compound, symmetry, functional, shear modulus [GPa], modulus of elasticity in tension [GPa]
GdBi16InAs6Te18, P1, r2SCAN+rVV10, 16, 40